Relaxed structures from a DFT study of interstitial O near the interface of SiO2 on the polar faces of 4H-SiC

They can include metastable forms and reference structures, such as a clean host or a free molecule. Learned potentials proposed many of the starting structures, and made any amorphous part.

A periodic cell (C91H8O64Si120, charge -1, net moment 1 μB), relaxed in HSE06:
283
Lattice="11.0972 0 0 -0.4268 11.089 0 -0.8096 0.6209 25.9901" pbc="T T T"
C 4.032 4.674 0.551
C 3.141 7.679 0.642
C 0.937 5.342 0.742
C 6.126 6.888 0.725
C 8.24 9.097 0.708
C 2.293 10.626 0.709
C 10.828 0.171 0.786
C 7.923 1.098 0.777
C 1.869 2.437 0.792
C 9.982 3.096 0.816
C 7.023 3.944 0.83
C 9.161 6.124 0.814
C 0.159 8.343 0.81
C 5.321 9.81 0.853
C 4.896 1.78 1.112
Si 2.724 5.907 1.179
Si 4.028 11.1 1.249
Si 3.574 2.986 1.342
Si 5.714 5.165 1.329
Si 7.825 7.376 1.349
Si 1.876 8.907 1.318
Si 7.008 10.371 1.323
Si 1.458 0.695 1.37
Si 0.578 3.621 1.405
Si 8.722 4.375 1.417
Si -0.247 6.642 1.44
Si 4.85 8.114 1.37
Si 9.958 9.556 1.376
Si 9.61 1.406 1.521
Si 6.604 2.25 1.451
C 2.725 5.884 3.143
C 5.706 5.146 3.229
C 7.855 7.361 3.241
C 1.886 8.853 3.228
C 7.02 10.354 3.232
C 4.017 11.056 3.246
C 1.456 0.708 3.268
C 6.603 2.2 3.327
C 3.575 2.96 3.256
C 0.595 3.65 3.287
C 8.721 4.401 3.292
C -0.242 6.615 3.298
C 4.854 8.095 3.252
C 9.979 9.563 3.268
C 9.587 1.428 3.36
Si 4.423 6.374 3.845
Si 1.48 7.124 3.847
Si 6.569 8.608 3.848
Si 6.136 0.461 3.876
Si 3.178 1.199 3.862
Si 0.202 1.929 3.93
Si 8.297 2.675 3.933
Si 5.289 3.423 3.882
Si 2.306 4.176 3.865
Si 10.428 4.888 3.904
Si 7.418 5.635 3.867
Si 9.562 7.847 3.889
Si 3.588 9.354 3.867
Si 0.605 10.068 3.876
Si 8.711 10.79 3.916
C 6.155 0.445 5.776
C 3.171 1.2 5.777
C 0.191 1.928 5.81
C 8.294 2.666 5.808
C 5.299 3.412 5.778
C 2.32 4.165 5.769
C 10.429 4.884 5.786
C 7.427 5.627 5.763
C 4.436 6.369 5.75
C 1.478 7.108 5.752
C 9.569 7.839 5.778
C 6.575 8.594 5.751
C 3.591 9.329 5.774
C 0.608 10.061 5.78
C 8.713 10.786 5.798
Si 1.472 0.697 6.407
Si 9.573 1.424 6.399
Si 6.575 2.164 6.389
Si 3.595 2.92 6.396
Si 0.623 3.659 6.394
Si 8.717 4.395 6.387
Si 5.714 5.141 6.375
Si 2.744 5.879 6.396
Si -0.228 6.612 6.372
Si 7.851 7.358 6.368
Si 4.868 8.095 6.376
Si 1.895 8.829 6.39
Si 10 9.562 6.401
Si 7.001 10.307 6.402
Si 4.023 11.052 6.395
C 7.854 7.356 8.246
C 1.469 0.692 8.301
C 9.57 1.412 8.272
C 6.573 2.148 8.274
C 3.602 2.909 8.298
C 0.633 3.651 8.273
C 8.722 4.383 8.266
C 5.717 5.136 8.258
C 2.749 5.868 8.294
C -0.221 6.606 8.253
C 4.878 8.087 8.275
C 1.897 8.82 8.286
C 10.004 9.558 8.29
C 7.006 10.302 8.297
C 4.026 11.043 8.297
Si 6.983 3.879 8.842
Si 9.155 6.139 8.83
Si 7.867 0.938 8.921
Si 4.873 1.673 8.943
Si 1.9 2.422 8.929
Si 10.031 3.126 8.857
Si 4.024 4.631 8.923
Si 1.043 5.369 8.915
Si 6.156 6.854 8.893
Si 3.18 7.589 8.92
Si 0.19 8.323 8.902
Si 8.289 9.068 8.905
Si 5.3 9.805 8.924
Si 2.324 10.544 8.916
Si -0.671 11.287 8.913
C 10.047 3.106 10.717
C 6.978 3.861 10.693
C 9.158 6.135 10.678
C 7.874 0.935 10.832
C 1.902 2.424 10.835
C 4.033 4.623 10.83
C 1.047 5.357 10.825
C 6.162 6.843 10.789
C 3.189 7.581 10.826
C 0.188 8.308 10.793
C 8.291 9.058 10.799
C 5.305 9.797 10.829
C 2.322 10.537 10.805
C -0.673 11.287 10.805
C 4.875 1.664 10.872
Si 8.727 4.368 11.093
Si 1.468 0.687 11.406
Si 5.767 5.105 11.389
Si -0.261 6.574 11.396
Si 7.878 7.312 11.387
Si 1.891 8.811 11.414
Si 10.009 9.555 11.394
Si 7.018 10.29 11.438
Si 9.583 1.437 11.457
Si 6.601 2.175 11.451
Si 3.596 2.913 11.5
Si 0.599 3.634 11.458
Si 2.76 5.856 11.456
Si 4.899 8.071 11.463
Si 4.017 11.01 11.475
C 8.737 4.343 12.817
C 1.477 0.681 13.262
C 5.817 5.084 13.268
C -0.286 6.536 13.296
C 7.901 7.273 13.281
C 1.875 8.8 13.285
C 10.014 9.562 13.262
C 7.022 10.281 13.325
C 9.582 1.457 13.438
C 6.621 2.179 13.382
C 0.561 3.632 13.41
C 2.783 5.863 13.364
C 4.922 8.055 13.403
C 4.018 10.982 13.395
C 3.58 2.924 13.461
Si 10.192 4.798 13.843
Si 7.637 5.441 13.79
Si 9.596 7.817 13.839
Si 8.355 2.886 13.875
Si 4.556 6.298 13.923
Si 1.419 7.077 13.893
Si 0.617 10.048 13.874
Si 8.729 10.776 13.932
Si 6.169 0.426 13.954
Si 3.162 1.147 13.957
Si 0.229 1.876 13.987
Si 5.348 3.414 13.954
Si 2.246 4.197 14.039
Si 6.666 8.528 13.958
Si 3.556 9.214 14.015
C 8.718 4.413 15.132
H 1.255 7.151 15.34
O 9.547 7.938 15.469
O 0.668 10.206 15.518
O 6.064 0.404 15.568
O 2.961 1.012 15.587
O 0.452 1.656 15.643
O 5.519 3.615 15.583
O 4.799 6.144 15.551
O 6.999 8.554 15.588
O 3.325 8.915 15.624
O 8.737 10.503 15.562
O 1.993 4.461 15.659
Si 8.495 8.991 16.125
Si 1.538 0.527 16.212
H 8.7 4.453 16.217
Si 5.191 4.893 16.516
H 10.445 1.799 16.984
Si 6.241 0.707 17.127
Si 2.406 5.099 17.096
O 2.446 6.713 17.075
Si 3.11 8.197 17.072
O 7.476 1.729 17.282
O 3.888 4.542 17.4
O 4.911 1.427 17.717
O 6.275 5.23 17.657
O 4.59 8.108 17.697
O 8.764 8.91 17.69
O 10.068 1.558 17.84
O 6.086 10.361 17.842
O 1.234 11.447 17.809
O 2.149 9.064 18.033
Si 8.655 2.118 18.317
O 1.528 4.546 18.333
O 8.72 3.738 18.472
Si 5.59 9.003 18.58
O 8.957 6.427 18.688
Si 8.405 7.935 18.925
Si 1.496 10.255 18.906
O 6.794 8.024 19.022
Si 4.57 2.145 19.131
O 3.013 2.547 19.255
Si 5.89 4.967 19.251
O 5.502 3.411 19.417
Si 8.711 5.017 19.465
Si 1.905 3.645 19.646
O 0.092 9.871 19.581
O 8.28 1.368 19.692
H 4.839 5.858 19.735
O 4.793 9.445 19.889
O 7.239 5.167 20.12
O 4.974 1.048 20.233
O 0.543 2.942 20.159
O 2.49 10.602 20.151
O 9.063 8.518 20.262
O 9.806 4.78 20.616
Si 4.049 10.656 20.625
Si -0.942 9.583 20.789
O 2.459 4.565 20.884
Si 8.765 1.062 21.195
O 9.375 10.914 21.246
Si -0.496 3.524 21.272
O 9.559 2.384 21.695
O 1.094 6.593 21.798
O 7.431 0.744 22.044
O -0.169 8.913 22.036
O 4.578 10.503 22.145
Si 1.677 5.134 22.197
O 0.412 4.134 22.475
Si 0.223 7.543 22.781
Si 5.644 11.513 22.87
O 5.208 1.769 23.106
O 9.959 6.748 23.203
O 2.58 5.3 23.521
O 2.383 1.641 23.559
Si 3.903 2.027 24.025
O 8.761 4.492 24.142
O 1.144 7.778 24.086
O 2.189 10.058 24.197
O 9.682 2.077 24.345
O 3.878 8.176 24.288
O 6.57 8.369 24.314
O 6.111 10.84 24.264
O 5.041 5.973 24.365
O 8.667 10.457 24.362
O 0.022 11.366 24.396
O 4.123 3.541 24.503
Si 9.542 5.893 24.503
Si 3.692 5.072 24.686
Si 5.259 7.53 24.85
Si 2.381 8.583 24.767
Si 7.234 9.806 24.84
Si 1.659 11.491 24.75
Si 10.077 0.598 24.906
Si 8.732 3.154 25.089
O 3.796 0.945 25.215
O -0.155 5.678 25.329
O 7.359 2.215 25.386
O 8.508 6.806 25.364
H 1.011 3.086 25.684
H 6.236 4.507 25.729
H -0.68 8.926 25.705
H 4.528 10.4 25.755

A periodic cell (C91H8O64Si120, charge -1, net moment 1 μB), relaxed in HSE06:
283
Lattice="11.0972 0 0 -0.4268 11.089 0 -0.8096 0.6209 25.9901" pbc="T T T"
C 4.029 4.682 0.557
C 3.146 7.679 0.648
C 0.938 5.348 0.745
C 6.128 6.875 0.733
C 8.242 9.091 0.709
C 2.306 10.65 0.659
C 10.827 0.169 0.777
C 7.917 1.094 0.783
C 1.867 2.45 0.794
C 9.981 3.098 0.819
C 7.03 3.945 0.835
C 9.166 6.128 0.82
C 0.168 8.351 0.809
C 5.346 9.756 0.877
Si 4.522 0.037 1.097
C 4.893 1.82 1.152
Si 2.724 5.909 1.188
Si 5.715 5.157 1.337
Si 1.889 8.915 1.315
Si 7.012 10.361 1.337
Si 1.462 0.71 1.362
Si 3.567 3.002 1.358
Si 0.576 3.628 1.41
Si 8.724 4.379 1.424
Si -0.243 6.648 1.444
Si 7.825 7.374 1.355
Si 4.856 8.09 1.397
Si 9.958 9.553 1.377
Si 9.606 1.407 1.524
Si 6.606 2.256 1.466
C 2.726 5.886 3.149
C 5.707 5.144 3.236
C 7.856 7.36 3.246
C 1.892 8.863 3.22
C 7.024 10.352 3.241
C 4.023 11.057 3.221
C 1.46 0.708 3.256
C 6.61 2.202 3.337
C 3.571 2.967 3.268
C 0.595 3.654 3.29
C 8.724 4.403 3.296
C -0.238 6.619 3.301
C 4.854 8.086 3.269
C 9.981 9.565 3.267
C 9.591 1.428 3.361
Si 3.192 1.192 3.849
Si 1.484 7.131 3.847
Si 6.13 0.459 3.869
Si 0.206 1.93 3.927
Si 8.301 2.676 3.939
Si 5.29 3.421 3.887
Si 2.305 4.18 3.873
Si 10.429 4.891 3.908
Si 7.419 5.634 3.873
Si 4.424 6.369 3.857
Si 9.563 7.848 3.892
Si 6.57 8.608 3.854
Si 3.597 9.368 3.859
Si 0.608 10.071 3.873
Si 8.712 10.791 3.92
C 6.157 0.445 5.776
C 3.172 1.2 5.772
C 0.195 1.929 5.808
C 8.299 2.667 5.813
C 5.3 3.412 5.783
C 2.319 4.168 5.775
C 10.431 4.886 5.789
C 7.428 5.627 5.767
C 4.436 6.366 5.758
C 1.481 7.112 5.752
C 9.57 7.841 5.779
C 6.577 8.594 5.756
C 3.593 9.33 5.772
C 0.61 10.063 5.777
C 8.716 10.787 5.801
Si 1.476 0.698 6.405
Si 9.576 1.425 6.401
Si 6.577 2.163 6.39
Si 3.595 2.919 6.396
Si 0.624 3.66 6.396
Si 8.719 4.396 6.391
Si 5.715 5.139 6.38
Si 2.744 5.88 6.4
Si -0.226 6.615 6.373
Si 7.852 7.359 6.371
Si 4.868 8.097 6.377
Si 1.898 8.832 6.389
Si 10.002 9.563 6.402
Si 7.002 10.309 6.403
Si 4.024 11.053 6.392
C 7.855 7.357 8.249
C 1.471 0.693 8.3
C 9.572 1.413 8.273
C 6.574 2.149 8.275
C 3.603 2.909 8.299
C 0.633 3.651 8.275
C 8.723 4.384 8.27
C 5.718 5.136 8.262
C 2.748 5.869 8.297
C -0.22 6.607 8.254
C 4.878 8.088 8.277
C 1.898 8.821 8.286
C 10.005 9.559 8.29
C 7.007 10.303 8.298
C 4.026 11.044 8.297
Si 6.983 3.879 8.844
Si 9.156 6.139 8.831
Si 7.868 0.939 8.922
Si 4.874 1.673 8.943
Si 1.901 2.422 8.929
Si 10.032 3.127 8.859
Si 4.024 4.631 8.924
Si 1.044 5.369 8.917
Si 6.156 6.855 8.894
Si 3.181 7.591 8.921
Si 0.191 8.324 8.903
Si 8.29 9.069 8.905
Si 5.301 9.806 8.924
Si 2.325 10.545 8.916
Si -0.67 11.287 8.913
C 10.047 3.106 10.719
C 6.978 3.861 10.695
C 9.159 6.135 10.68
C 7.875 0.936 10.833
C 1.902 2.424 10.836
C 4.032 4.624 10.832
C 1.047 5.357 10.827
C 6.162 6.844 10.791
C 3.189 7.582 10.827
C 0.188 8.309 10.793
C 8.292 9.059 10.8
C 5.306 9.797 10.83
C 2.322 10.538 10.805
C -0.673 11.288 10.806
C 4.875 1.665 10.873
Si 8.727 4.368 11.094
Si 1.469 0.688 11.406
Si 5.767 5.106 11.39
Si -0.261 6.574 11.397
Si 7.878 7.312 11.388
Si 1.891 8.812 11.413
Si 10.009 9.555 11.394
Si 7.018 10.291 11.438
Si 9.583 1.437 11.458
Si 6.602 2.175 11.451
Si 3.596 2.913 11.501
Si 0.599 3.634 11.459
Si 2.76 5.857 11.457
Si 4.899 8.072 11.464
Si 4.017 11.01 11.475
C 8.737 4.344 12.818
C 1.476 0.681 13.262
C 5.817 5.084 13.27
C -0.286 6.536 13.297
C 7.9 7.273 13.282
C 1.874 8.8 13.284
C 10.013 9.562 13.263
C 7.021 10.281 13.326
C 9.582 1.457 13.438
C 6.62 2.179 13.383
C 0.561 3.632 13.411
C 2.782 5.863 13.365
C 4.921 8.056 13.405
C 4.017 10.982 13.394
C 3.58 2.924 13.462
Si 10.191 4.798 13.844
Si 7.636 5.441 13.792
Si 9.596 7.817 13.84
Si 8.354 2.886 13.876
Si 4.555 6.297 13.924
Si 1.418 7.078 13.893
Si 0.616 10.048 13.874
Si 8.728 10.776 13.932
Si 6.168 0.426 13.953
Si 3.162 1.147 13.957
Si 0.228 1.876 13.987
Si 5.348 3.414 13.955
Si 2.245 4.196 14.04
Si 6.665 8.529 13.958
Si 3.554 9.215 14.014
C 8.718 4.414 15.134
H 1.254 7.152 15.34
O 9.546 7.938 15.47
O 0.666 10.206 15.518
O 6.06 0.403 15.566
O 2.96 1.012 15.587
O 0.45 1.657 15.644
O 5.516 3.614 15.585
O 4.796 6.142 15.553
O 6.998 8.554 15.589
O 3.317 8.916 15.623
O 8.736 10.503 15.563
O 1.992 4.458 15.66
Si 8.494 8.991 16.124
Si 1.537 0.527 16.211
H 8.701 4.454 16.218
Si 5.187 4.892 16.518
H 10.442 1.791 16.989
Si 6.236 0.707 17.125
Si 2.403 5.098 17.097
O 2.438 6.712 17.076
Si 3.103 8.194 17.069
O 7.473 1.727 17.28
O 3.884 4.542 17.403
O 4.908 1.431 17.713
O 6.272 5.225 17.66
O 4.587 8.101 17.684
O 8.762 8.909 17.69
O 10.063 1.552 17.845
O 6.079 10.36 17.841
O 1.232 11.447 17.808
O 2.145 9.062 18.034
Si 8.649 2.114 18.318
O 1.525 4.544 18.336
O 8.718 3.734 18.475
Si 5.583 8.997 18.569
O 8.952 6.424 18.688
Si 8.398 7.932 18.922
Si 1.487 10.254 18.903
O 6.788 8.021 19.016
Si 4.567 2.141 19.131
O 3.01 2.545 19.261
Si 5.886 4.961 19.254
O 5.498 3.406 19.422
Si 8.707 5.015 19.466
Si 1.902 3.645 19.65
O 0.078 9.877 19.575
O 8.267 1.367 19.692
H 4.836 5.853 19.737
O 4.772 9.43 19.872
O 7.236 5.164 20.122
O 4.97 1.033 20.222
O 0.542 2.938 20.163
O 2.476 10.6 20.153
O 9.054 8.514 20.262
O 9.804 4.78 20.618
Si 4.04 10.644 20.614
Si -0.955 9.585 20.783
O 2.452 4.564 20.889
Si 8.747 1.062 21.197
O 9.357 10.911 21.247
Si -0.502 3.521 21.271
O 9.552 2.38 21.693
O 1.093 6.592 21.811
O 7.411 0.753 22.046
O -0.171 8.917 22.026
O 4.571 10.48 22.13
Si 1.673 5.13 22.206
O 0.409 4.125 22.477
Si 0.221 7.553 22.781
Si 5.617 11.506 22.863
O 5.153 1.749 23.071
O 9.96 6.758 23.209
O 2.569 5.294 23.535
O 2.409 1.617 23.833
O 8.766 4.496 24.145
O 1.142 7.823 24.082
Si 3.98 1.996 24.162
O 2.238 10.087 24.235
O 9.679 2.08 24.343
O 3.879 8.172 24.287
O 6.561 8.353 24.319
O 8.615 10.456 24.349
O 6.083 10.823 24.251
O -0.079 11.272 24.325
O 5.035 5.97 24.366
O 4.143 3.551 24.505
Si 9.544 5.899 24.508
Si 3.689 5.068 24.695
Si 2.394 8.584 24.78
Si 7.197 9.797 24.843
Si 1.485 11.412 24.754
Si 5.254 7.519 24.86
Si 9.581 11.677 24.901
Si 8.729 3.16 25.094
O 4.178 0.978 25.348
O -0.149 5.691 25.33
O 7.365 2.206 25.389
O 8.508 6.808 25.369
H 1.022 3.106 25.687
H 6.238 4.505 25.735
H -0.681 8.924 25.705
H 4.591 10.302 25.781

A periodic cell (C91H8O64Si120, charge -2), relaxed in HSE06:
283
Lattice="11.0972 0 0 -0.4268 11.089 0 -0.8096 0.6209 25.9901" pbc="T T T"
C 4.042 4.675 0.522
C 3.152 7.675 0.634
C 4.924 1.746 0.683
C 0.945 5.328 0.74
C 6.141 6.883 0.726
C 8.282 9.074 0.729
C 2.279 10.595 0.731
C 10.835 0.164 0.79
C 7.933 1.077 0.796
C 1.88 2.421 0.793
C 9.99 3.084 0.82
C 7.027 3.928 0.808
C 9.169 6.107 0.823
C 0.175 8.325 0.819
C 5.404 9.748 0.912
Si 4.074 11.051 1.065
Si 2.739 5.894 1.158
Si 3.631 2.927 1.252
Si 5.72 5.154 1.3
Si 1.89 8.89 1.325
Si 1.469 0.684 1.372
Si 6.552 2.215 1.369
Si 0.595 3.602 1.396
Si 8.721 4.355 1.407
Si -0.237 6.625 1.44
Si 7.838 7.363 1.353
Si 4.865 8.087 1.385
Si 9.985 9.545 1.381
Si 7.055 10.346 1.353
Si 9.618 1.395 1.524
C 2.737 5.869 3.134
C 3.607 2.931 3.193
C 5.716 5.135 3.215
C 7.866 7.348 3.248
C 1.899 8.836 3.236
C 4.039 11.052 3.199
C 1.466 0.695 3.272
C 6.588 2.181 3.269
C 0.608 3.635 3.282
C 8.726 4.387 3.285
C -0.23 6.6 3.301
C 4.862 8.075 3.266
C 9.998 9.552 3.276
C 7.046 10.34 3.256
C 9.598 1.417 3.364
Si 6.138 0.448 3.846
Si 3.205 1.18 3.822
Si 5.298 3.406 3.849
Si 2.333 4.148 3.823
Si 4.432 6.356 3.837
Si 1.495 7.107 3.842
Si 6.579 8.596 3.847
Si 3.605 9.358 3.841
Si 0.214 1.917 3.924
Si 8.286 2.656 3.898
Si 10.438 4.87 3.894
Si 7.425 5.621 3.856
Si 9.575 7.834 3.886
Si 0.622 10.055 3.874
Si 8.729 10.779 3.922
C 2.335 4.147 5.746
C 4.445 6.355 5.748
C 6.165 0.436 5.764
C 3.182 1.19 5.759
C 0.199 1.918 5.808
C 8.294 2.653 5.788
C 5.308 3.401 5.76
C 10.437 4.871 5.781
C 7.435 5.616 5.758
C 1.489 7.094 5.752
C 9.579 7.828 5.779
C 6.585 8.582 5.753
C 3.602 9.323 5.764
C 0.619 10.049 5.783
C 8.727 10.775 5.805
Si 1.485 0.688 6.393
Si 9.579 1.416 6.387
Si 6.579 2.152 6.372
Si 3.606 2.906 6.376
Si 0.636 3.648 6.377
Si 8.722 4.381 6.371
Si 5.722 5.127 6.362
Si 2.754 5.862 6.381
Si -0.219 6.6 6.364
Si 7.859 7.347 6.361
Si 4.875 8.086 6.363
Si 1.908 8.819 6.38
Si 10.012 9.551 6.398
Si 7.009 10.299 6.391
Si 4.032 11.044 6.378
C 7.86 7.348 8.244
C 1.478 0.685 8.296
C 9.575 1.407 8.266
C 6.578 2.141 8.266
C 3.61 2.9 8.289
C 0.642 3.644 8.265
C 8.729 4.373 8.259
C 5.724 5.127 8.252
C 2.755 5.857 8.288
C -0.214 6.598 8.25
C 4.883 8.079 8.271
C 1.905 8.812 8.283
C 10.011 9.549 8.29
C 7.012 10.295 8.294
C 4.032 11.036 8.29
Si 10.039 3.12 8.847
Si 6.989 3.871 8.833
Si 9.161 6.13 8.822
Si 7.872 0.932 8.912
Si 4.879 1.665 8.933
Si 1.908 2.414 8.919
Si 4.03 4.621 8.913
Si 1.05 5.36 8.907
Si 6.161 6.846 8.884
Si 3.186 7.581 8.911
Si 0.198 8.315 8.897
Si 8.295 9.061 8.898
Si 5.305 9.799 8.916
Si 2.331 10.537 8.909
Si -0.664 11.281 8.904
C 10.052 3.102 10.712
C 6.982 3.856 10.688
C 9.162 6.13 10.674
C 7.877 0.932 10.828
C 1.907 2.419 10.831
C 4.037 4.617 10.825
C 1.051 5.351 10.821
C 6.165 6.839 10.786
C 3.192 7.577 10.823
C 0.193 8.304 10.792
C 8.295 9.054 10.798
C 5.308 9.793 10.827
C 2.326 10.533 10.804
C -0.669 11.284 10.801
C 4.878 1.659 10.87
Si 8.731 4.363 11.087
Si 1.472 0.683 11.402
Si 6.604 2.172 11.446
Si 5.77 5.101 11.383
Si 2.764 5.852 11.449
Si -0.258 6.569 11.391
Si 7.881 7.307 11.38
Si 1.897 8.807 11.413
Si 10.013 9.551 11.389
Si 7.02 10.287 11.434
Si 9.586 1.433 11.451
Si 3.6 2.909 11.496
Si 0.603 3.629 11.452
Si 4.9 8.068 11.458
Si 4.02 11.006 11.475
C 8.739 4.341 12.812
C 1.476 0.68 13.262
C 5.818 5.084 13.265
C -0.284 6.534 13.293
C 7.902 7.271 13.277
C 1.878 8.799 13.29
C 10.016 9.56 13.261
C 7.021 10.281 13.325
C 9.583 1.454 13.434
C 6.621 2.179 13.382
C 0.563 3.628 13.407
C 2.784 5.862 13.357
C 4.92 8.057 13.403
C 4.019 10.982 13.401
C 3.581 2.924 13.462
Si 10.193 4.795 13.839
Si 7.638 5.439 13.785
Si 9.597 7.815 13.837
Si 8.356 2.884 13.871
Si 4.556 6.299 13.917
Si 1.421 7.074 13.889
Si 0.618 10.048 13.876
Si 8.729 10.774 13.93
Si 6.17 0.428 13.96
Si 3.16 1.147 13.96
Si 0.227 1.874 13.989
Si 5.349 3.417 13.955
Si 2.245 4.198 14.036
Si 6.665 8.527 13.953
Si 3.556 9.215 14.029
C 8.72 4.411 15.129
H 1.261 7.146 15.337
O 4.797 6.158 15.546
O 9.542 7.936 15.467
O 0.667 10.209 15.521
O 6.066 0.419 15.575
O 2.951 1.017 15.591
O 0.438 1.654 15.649
O 5.516 3.628 15.585
O 6.995 8.552 15.584
O 3.329 8.927 15.646
O 8.735 10.499 15.56
O 1.987 4.48 15.651
Si 8.489 8.988 16.125
Si 1.529 0.531 16.221
H 8.702 4.45 16.214
Si 5.185 4.91 16.515
H 10.403 1.783 17.038
Si 6.223 0.718 17.141
Si 2.396 5.12 17.092
O 2.441 6.735 17.08
Si 3.087 8.227 17.105
O 7.456 1.739 17.311
O 3.877 4.561 17.39
O 4.888 1.431 17.726
O 6.264 5.265 17.652
O 8.753 8.909 17.689
O 4.548 8.154 17.775
O 1.219 11.46 17.818
O 10.03 1.537 17.892
O 6.068 10.373 17.852
O 2.099 9.08 18.055
O 1.507 4.563 18.315
Si 8.619 2.115 18.37
O 8.698 3.739 18.496
Si 5.576 9.041 18.64
O 8.935 6.434 18.696
Si 8.396 7.948 18.938
Si 1.485 10.289 18.945
O 6.785 8.05 19.044
Si 4.548 2.175 19.132
O 2.989 2.571 19.233
Si 5.872 5 19.248
O 5.48 3.446 19.383
Si 8.692 5.027 19.482
Si 1.883 3.669 19.639
O 8.22 1.377 19.744
H 4.822 5.893 19.724
O 0.084 9.952 19.654
O 4.839 9.519 19.97
O 0.522 2.963 20.146
O 7.216 5.189 20.125
O 2.514 10.637 20.156
O 4.964 1.118 20.26
O 9.075 8.531 20.259
O 9.785 4.792 20.63
Si 4.061 10.73 20.69
Si -0.971 9.614 20.84
O 2.442 4.595 20.858
Si 8.692 1.086 21.265
Si -0.507 3.535 21.279
O 9.281 10.908 21.296
O 9.55 2.394 21.696
O 1.046 6.599 21.75
O 7.361 0.85 22.138
O -0.201 8.919 22.074
Si 1.669 5.16 22.184
O 4.541 10.631 22.218
O 0.416 4.141 22.465
Si 0.217 7.533 22.788
Si 5.595 11.593 23.044
O 9.951 6.737 23.208
O 5.216 1.774 23.53
O 2.558 5.386 23.493
O 1.176 7.677 24.079
O 1.916 9.997 24.101
O 2.401 1.912 24.179
O 8.743 4.491 24.155
O 9.656 2.078 24.331
O 5.008 6.102 24.307
O 3.9 8.344 24.314
O 6.616 8.362 24.325
O 6.155 10.799 24.331
O 4.253 3.707 24.351
O 8.706 10.44 24.372
O 0.014 11.441 24.37
Si 9.54 5.883 24.511
Si 3.704 5.141 24.63
Si 4.014 2.101 24.671
Si 2.349 8.606 24.741
Si 5.254 7.61 24.849
Si 1.649 11.466 24.801
Si 10.083 0.612 24.905
Si 7.285 9.784 24.865
Si 8.723 3.147 25.096
O 3.402 11.553 25.155
O -0.16 5.651 25.333
O 7.38 2.179 25.406
O 8.526 6.811 25.375
H 1.024 3.028 25.685
H 6.227 4.516 25.704
H -0.661 8.918 25.714
H 4.675 10.279 25.82
